First-principles data

Within RS-DDH, SrZrP2O8 (C2/m) is found to have a calculated Eg of 7.56 eV.